According to BEEF-vdW against the same mixture relaxed again, Mo2GaC MAX phase (space group P63/mmc) (compare: mixture) has an energy in BEEF-vdW above the mixture of its competing phases of 7 meV per atom.